First-principles data

Within r²SCAN, SrGaAlTe4 (space group P4/nbm) is found to have an average volume per atom of 33.6 A^3/atom.
Within GGA-PBEsol, In3VSe4 (space group I-43m) (remark: without LO-TO splitting) is found to have a highest-frequency Γ mode without LO–TO splitting of 373 cm-1.
Ga3 In1 N4 (space group Pm) was studied in PET-OMAD-S (machine-learned potential), where its enthalpy of formation equals -0.42 eV per atom.
GeTiO4 (space group Cc) (+2% biaxial strain in the (100) plane, other dimensions held) was studied in r²SCAN, where its E<sub>strain</sub> equals 0.833 meV per atom and its mean in-plane stress (negative in compression) equals 0.399 GPa.